{"formula": "Si at the Σ7 (0001) twist grain boundary in hcp Ru", "case": "most stable site, one solute atom per 1.33 nm²", "xc": "r2SCAN meta-GGA", "solute-to-nearest-Ru distance for the Si solute [Å]": 2.41, "Bader partial charge of the Si impurity atom [e]": 0.44, "silicon solute atomic volume from Voronoi analysis [Å^3]": 13.9}
{"formula": "gaseous W(CO)(PH3)⁻", "case": "doublet, anion of: carbonyl(phosphine)tungsten", "xc": "ωB97X-D3(BJ)", "r(W-C) [Å]": 1.874, "r(W-P) [Å]": 2.297, "C–W–P valence angle [°]": 75}
{"formula": "surface reaction AlHF_ads → AlH_ads + F_ads on RhAl(110), Al/Rh termination", "xc": "RPBE//rev-vdW-DF2", "remark": "a bond is so stretched that an adsorbate may be little more than its pieces", "activation barrier relative to the adsorbed reactant [eV]": 1.45}
{"formula": "t-ZrO2 (110) slab in vacuum (P42/nmc, 6 cation layers)", "case": "indexed using lattice parameters 3.6, 3.6 and 5.2 Å, 1×2 simulation cell, nothing adsorbed, symmetry-restricted geometry", "xc": "HSE06 on r2SCAN+rVV10 geometries", "remark": "this method missed its lab check; keeps its phase only while its symmetry is held; the k-mesh can miss a band edge", "ionisation energy I from bulk E_v (mean of top and bottom faces) [eV]": 9.14}
{"formula": "OH-terminated a-MoO3 (4.1 OH/nm²) as a model for molybdenum native oxide", "case": "reaction O-H* + HfCl4 → O-HfCl3* + HCl at a full inhibitor layer of butylphosphonic acid (bound by BuPO3H2 + OH* → PC4H10O3* + H2O; 3.4 per nm²), less one molecule per cell,, 10 Pa gas pressure, 1.46 nm² cell", "xc": "transition-state theory on optB88-vdW//r2SCAN+rVV10", "remark": "not checked against measurements; a structure isn't fully relaxed; from a constrained structure, not a true saddle; one patch of a glass that a learned potential made; the reference layer relaxed to a lower form; with estimated vibrations", "log10(net TOF / s⁻¹) at 150 °C, without competing reactions": 4.2, "log10(net TOF / s⁻¹) at 250 °C, without competing reactions": 4.1, "log10(net TOF / s⁻¹) at 350 °C, without competing reactions": 4.1}
{"formula": "amorphous 2:1:1 indium-gallium-zinc oxide", "case": "O atom (bonded to 2 In, 1 Ga and 1 Zn; 2.63 Å from the defect) at an O vacancy (charge +2; the missing O was bonded to 2 In and 2 Ga; nearest metals In at 2.2 Å, In at 2.5 Å, Ga at 2.5 Å, Ga at 2.6 Å and In at 3.0 Å)", "xc": "r2SCAN meta-GGA", "remark": "such values missed their lab check; a learned potential made the glass; includes a lasting rearrangement of the glass", "nuclear quadrupole coupling constant C_Q of ¹⁷O [MHz]": -3.60, "EFG asymmetry parameter η": 0.51}
{"formula": "InGaZnO4 with an amorphous structure", "case": "O atom (bonded to 2 In and 1 Ga; 2.97 Å from the defect) at an O vacancy holding two H (charge +2; as one H on metal and a hydroxyl; the missing O was bonded to 2 In and 1 Ga; nearest metals Ga at 1.8 Å, In at 2.1 Å, In at 3.0 Å, Ga at 3.7 Å and Ga at 3.7 Å)", "xc": "r2SCAN meta-GGA", "remark": "such values missed their lab check; a learned potential made the glass", "nuclear quadrupole coupling constant C_Q of ¹⁷O [MHz]": 5.25, "EFG asymmetry parameter η": 0.41}
{"formula": "α-cristobalite SiO2(101) with 4.9 single silanols per nm²", "case": "reaction O-Hf(NEtMe)3* + NH3 → O-Hf(NH2)(NEtMe)2* + HNEtMe (co-reactant's ligand exchange; following O-H* + Hf(NEtMe)4 → O-Hf(NEtMe)3* + HNEtMe; the grafted Hf is bonded to one O and one OH of the surface), 1.63 nm² cell", "xc": "HSE06-D3(BJ)//r2SCAN+rVV10", "remark": "r2SCAN+rVV10 missed its lab check on barriers; a barrierless path may exist; a lower path may exist; other bonds change too", "forward reaction barrier from the adsorbed state [eV]": 1.21, "transition-state energy relative to the separated reactants [eV]": 0.45, "activation energy of the reverse reaction starting from the adsorbed products [eV]": 1.00}